First-principles data

## polar orthorhombic (Pca21) HfO2 with Dy on 6.25% of the cation sites and compensating vacancies on 1.56% of the O sites, stress-free, one quasi-random Hf30Dy2O63 cell, single domain, axis 1 the long one and 3 along the polarization as counted from fluorite
r2SCAN results
remark: not checked against measurements
elastic constant C44: 90 GPa
elastic constant C55: 80 GPa
elastic constant C66: 120 GPa

## reaction Ir(CH3CH(CH2)CH3)F5* → Ir(CH3C(CH2)CH3)F5* + H* on Al/Ir-terminated IrAl(110)
harmonic transition-state theory on rev-vdW-DF2 results
remark: this method missed its lab check on barriers; a bond is so stretched that an adsorbate may be little more than its pieces
log10 of the forward rate constant in s⁻¹ (200 °C): 6.7
log10 of the forward rate constant in s⁻¹ (300 °C): 7.8
log10 of the forward rate constant in s⁻¹ (400 °C): 8.6

## amorphous InGaZnO4 of low density (5.53 g/cm³), O atom (bonded to 2 In and 1 Zn at 1.88 to 2.13 Å), defect-free, quenched sample 8
HSE06 on r2SCAN geometries results
remark: such values missed their lab check; a learned potential made the glass
quadrupole coupling C_Q of ¹⁷O: 5.43 MHz

## Sc-doped wurtzite GaN with Sc on 16.7% of cation sites, (0001) film at +1% biaxial strain, one quasi-random Ga40Sc8N48 cell, single domain
LDA results
remark: not checked against measurements
elastic constant C11: 307 GPa
elastic constant C12: 132 GPa
elastic constant C13: 115 GPa
elastic constant C33: 289 GPa
elastic constant C44: 86 GPa

## TiN(100) (clean surface), inhibitor layer of bis(dimethylamino)dimethylsilane (bound by SiMe2(NMe2)2 → SiC4H12N* + C2H6N*), 1.78 nm² cell
RPBE//r2SCAN+rVV10 results
remark: r2SCAN+rVV10 missed its lab check on layers' densities and losses
reaction energy per added molecule (from 0 to 0.6 per nm²): 1.01 eV
reaction energy per added molecule (from 0.6 to 1.1 per nm²): 1.01 eV
reaction energy per added molecule (from 1.1 to 1.7 per nm²): 4.79 eV

## interstitial O in amorphous In-Zn-O with an In/Zn atomic ratio of 1/3, at a site where it rests at charge 0 as a peroxide ion, with O bonded to Zn at 1.98 Å, Zn at 2.04 Å, Zn at 2.42 Å, and O bonded to Zn at 1.98 Å, Zn at 2.04 Å
HSE06 results
remark: a learned potential made the glass; not checked against measurements, and a related check on crystals missed; the RPA puts such levels lower in energy; one site in one model
transition level below conduction band (0/-2): 0.35 eV

## amorphous SiO2 film surface with an areal OH density of 4.1/nm², reaction O-H* + MoCl5 → O-MoCl4* + HCl at a full inhibitor layer of pivalic acid (bound by tBuCOOH + OH* → C5H9O2* + H2O; 2.8 per nm²), 1.45 nm² cell
r2SCAN+rVV10 results
remark: one patch of a glass that a learned potential made; the slab has a lower form
reacting H-Cl distance at the transition state: 1.34 Å
reacting Mo-O distance at the transition state: 2.03 Å
reacting O-H distance at the transition state: 1.56 Å
reacting Mo-Cl distance at the transition state: 2.61 Å

## wurtzite gallium mononitride (P6_3mc), Ga-site As, charge 0
r2SCAN results
Bader charge of N (mean over 3 atoms 1.9 Å from the defect's centre): -1.53 e
Bader charge of N (one atom 2.7 Å from the defect's centre): -1.61 e
Bader charge of Ga (mean over 6 atoms 3.2 Å from the defect's centre): 1.61 e
Bader charge of Ga (mean over 5 atoms 3.3 Å from the defect's centre): 1.61 e
Bader charge of Ga (one atom 4.9 Å from the defect's centre): 1.67 e
Bader charge of N (mean over 3 atoms 5.0 Å from the defect's centre): -1.62 e

## polar orthorhombic (Pca21) Hf0.5Zr0.5O2 with Sc on 6.25% of the cation sites and compensating vacancies on 1.56% of the O sites, (111) film at -1% biaxial strain, one quasi-random Hf15Zr15Sc2O63 cell
PBEsol results
remark: not checked against measurements
calculated band gap (counting any defect levels): 3.48 eV

## monoclinic HfO2 (P21/c), interstitial C, charge +2, C1 symmetry, local vibrational mode: the highest of 3
r2SCAN results
remark: its lab check passed, but had no case like this
harmonic wavenumber: 1274 cm-1
harmonic wavenumber (¹³C in place of ¹²C at the defect's C): 1243 cm-1
harmonic wavenumber (¹⁸O in place of ¹⁶O at an O 1.31 Å from the defect's C): 1255 cm-1

## diamond cubic elemental silicon, single vacancy, charge -1, spin 1/2, about C2v symmetry, nucleus: Si with 4 Si at 2.36 to 2.40 Å, 2.4 Å from the atom with the most spin, mean of 2 alike
r2SCAN on HSE06 geometries results
remark: not the lowest state that a search found; the ground state is unsure
net spin on the atom (in its Voronoi cell): 0.054 electrons

## polar tetragonal (P4mm) PbTiO3(001) slab between the (001) faces of two short-circuited aluminum electrodes, 17 cation planes thick, ending in PbO, fcc Al strained to fit the film, abrupt single-domain model, planes counted from the interface that the polarization points away from
r2SCAN+rVV10 results
remark: not checked against measurements
out-of-plane polar cation-anion offset in cation plane 13: 0.45 Å
out-of-plane polar cation-anion offset in cation plane 14: 0.33 Å
out-of-plane polar cation-anion offset in cation plane 15: 0.45 Å
out-of-plane polar cation-anion offset in cation plane 16: 0.33 Å
out-of-plane polar cation-anion offset in cation plane 17: 0.48 Å

## gas-phase reaction Al(N(CH3)2)(C2H5)2 → Al(N(CH3)2)(C2H5)(CH2) + CH3
a collision-limit estimate on r2SCAN-D4//PBE0-D3(BJ) with Lindemann falloff results
remark: not checked against measurements
log10 of an upper bound on the rate constant in s⁻¹ (300 °C, in 100 Pa of N2): -9.2

## Co/Si-terminated CoSi2(110) with one outermost Co atom replaced by F, F relaxes off the site
rev-vdW-DF2 results
height of F above the clean surface's top atoms: 1.39 Å
displacement of F from the lattice site: 2.38 Å
distance from F to the nearest Si: 1.64 Å
Bader charge of F: -0.86 e
largest displacement of a host atom: 0.24 Å

## the gas-phase ion-pair formation e⁻ + FeH(CO)3 → FeH(CO)2⁻ + CO⁺ + e⁻
r2SCAN-D4//ωB97X-D3(BJ) results
remark: not checked against measurements; the double hybrid and the other functionals disagree
thermochemical threshold energy at 0 K: 13.89 eV

## unimolecular decomposition of SbF5(g) to SbF4(g) and F(g)
ωB97M-V//ωB97X-D3(BJ) results
remark: not checked against measurements; unsure, as CCSD(T) disagrees
bond dissociation energy at 0 K: 4.14 eV

## antiparallel bilayer of SnS2 on HfS2 with its upper layer shifted 7/12 of the cell's long diagonal from AbC CbA stacking, sites lettered from the bottom, anions in capitals, strained to a common lattice, AbC AcB is at 1/3
r2SCAN+rVV10 results
remark: not checked against measurements
energy relative to AbC AcB stacking: 15.49 meV per unit cell
interlayer spacing between the facing atomic planes: 3.167 Å
electrostatic potential step (vacuum above minus below): -16.1 mV

## gas-phase dissociative ionization e⁻ + iPrCpH → iPrCp + H⁺ + 2 e⁻, parent molecule: 1-isopropylcyclopentadiene
r2SCAN-D4//ωB97X-D3(BJ) results
thermochemical threshold energy at 0 K: 16.81 eV

## pristine RuAl (110) facet, surface Al atom (bonded to 6 Ru and 3 Al, and to O of the adsorbate; level with the adsorbate-free surface's top heavy atom; one of 2 alike) beside intact adsorbed acetone, coverage 1.00 per nm²
RPBE ΔSCF on r2SCAN+rVV10 geometries results
remark: its lab check passed, but had no case like this
core-level Al 2p3/2 binding-energy shift (relative to the substrate's own line): 0.62 eV

## GaAl7N8 (Cm), N-site Cl, an ordered alloy, on the 4b site with 3 Al + 1 Ga neighbours at a mean 1.90 Å
HSE06 results
emission width at 300 K (hole capture at charge +1): 0.74 eV

## gas-phase dissociative electron attachment e⁻ + WO2(OiPr)2 → WO2(OiPr) + OiPr⁻
ωB97M-V//ωB97X-D3(BJ) results
remark: not checked against measurements
thermochemical threshold energy at 0 K: 2.99 eV

## fluorinated α-Al2O3 (0001) surface with an F coverage of 10.2 nm⁻², reaction Al(C2H5)2* + F* + Zn(C2H5)2(g) → Al(C2H5)3* + ZnF(C2H5)(g) at a top Al atom (originally bonded to 3 F and 3 O), in a rebuilt form of the surface, 1.37 nm² cell
r2SCAN+rVV10 results
remark: not checked against measurements; a state may be metastable; the starting site has a lower form; the surface has many rebuilt forms, and lower ones may exist
reaction energy of the ligand's uptake: 1.18 eV

## clean molybdenum (110) surface, ordered monolayer of the phosphonic acid C18H39O3P (R-PO(OH)2 → RPO3H* + ½ H2, R = octadecyl), 4.09 molecules per nm², 2 per cell
optB88-vdW on rev-vdW-DF2 geometries results
remark: this kind of calculation missed its lab check; such changes were mostly too negative; noisy by about 0.05 eV
change in work function on coating: -1.95 eV

## gaseous PbO2, name: lead dioxide
ωB97M-V//ωB97X-D3(BJ) results
remark: not checked against measurements
vertical ionization energy: 10.67 eV
vertical electron affinity: 1.02 eV
adiabatic electron affinity: 2.37 eV
anion vertical detachment energy: 2.91 eV

## pristine W(110), reaction [CH3S]* + HfCl4 → Cl* + [CH3S]HfCl3 at a full inhibitor layer of methanethiol (bound by MeSH → CH3S* + ½ H2; 8.1 per nm²), less one molecule per cell,, 1.48 nm² cell
r2SCAN+rVV10 results
remark: not checked against measurements; the reference layer relaxed to a lower form
reaction energy (from the separated reactants to the separated products): 1.02 eV

## *CH2CHCCH → *CHCHCCH + *H on theta-CuAl2(001) (Al-terminated)
optB88-vdW//rev-vdW-DF2 results
remark: not checked against measurements
reaction energy (each species adsorbed separately): 0.41 eV

## NaCl-type AlN with 25% Zn and 25% Ti substitution on the cation sublattice, stress-free, one quasi-random Al24Zn12Ti12N48 cell
r2SCAN+rVV10 results
mean Bader charge of Al: 2.53 e
mean Bader charge of Ti: 2.09 e
mean Bader charge of Zn: 1.20 e
mean Bader charge of N: -2.09 e

## a-SiC:H (42 at.% H, Si40C44H60), reaction Si-H + H2O → Si-OH + H2 of one molecule with one Si-H bond, at one 1.49 Å bond picked for a low transition state, with the attacked Si bonded to H at 1.49, C at 1.85, C at 1.93 and C at 1.97 Å, and the leaving H to 1 Si
transition-state theory on r2SCAN+rVV10 results
remark: not checked against measurements; the glass is a bond-switching model; may be several orders of magnitude too high; no tunnelling or back reaction
log10 of the rate constant in s⁻¹ (once the molecule is beside the bond, 25 °C): -10.0
log10 of the rate per bond in s⁻¹ (in equilibrium with the gas at 1 bar, 25 °C): -13.5

## unimolecular decomposition of GeH2I(g) to GeH2(g) and I(g)
r2SCAN-D4//ωB97X-D3(BJ) results
remark: not checked against measurements
bond dissociation energy at 0 K: 2.10 eV

## Cu2O(100) with a bridging OH density of 5.6 nm⁻², as a model of the native oxide on Cu, tetrakis(dimethylamido)hafnium adsorbed on a full inhibitor layer of acetic acid (bound by AcOH + OH* → C2H3O2* + H2O; 5.6 per nm²), 1.43 nm² cell
r2SCAN+rVV10 results
remark: not checked against measurements
molecular adsorption energy (negative if bound): -0.59 eV

## oxygen vacancy near the a-HfO2/a-SiO2 interface, 1.5 Å into the amorphous SiO2 from interface 1, total charge +1, reaction: H in the O vacancy → the vacancy + H on a nearby anion
r2SCAN + transition-state theory with a kT/h prefactor results
remark: one path at one site in one model; more than one step, with one saddle converged; not checked against measurements
log10 of the zero-point-corrected forward rate per second (at 125 °C): -18.4
log10 of the zero-point-corrected forward rate per second (at 400 °C): -5.4
log10 of the zero-point-corrected reverse rate per second (at 125 °C): 9.1
log10 of the zero-point-corrected reverse rate per second (at 400 °C): 10.9

## Al_Ti in a stack of (010)-oriented m-HfO2 between (001)-oriented TiN electrodes, in the electrode's outer plane at interface 1, at a site bonded to 5 N + 1 O, 9.4×10¹³ per cm²
HSE06 results
remark: one site in one model; a hybrid's energy for a metal is a doubtful reference; not checked against measurements
formation energy at the electrode's Fermi level (against fcc Al and hcp Ti): 1.55 eV